First-principles data

Calculations on C_i point defect near the interface of a-HfO2 on a-InGaZn4O7 (1.1 Å into the amorphous InGaZn4O7 from interface 2, bonded to 3 O at charge +4, bonded to 1 In + 2 O at charge 0) with hybrid DFT (HSE06) (remark: one site in one model; one charge is only metastable; not converged with the cell's size; an unsure charge correction; its depth differs with its charge; this method missed its lab check; includes rebonding) yield an ε_vert(+3→+4) − E_VBM(a-InGaZn4O7) of 1.10 eV, an E_relax after vertical transition (+3 → +4) of 3.31 eV and an offset ΔQ of the potential energy minima in the configuration coordinate diagram, +4/+3 of 18.0 amu^½ Å.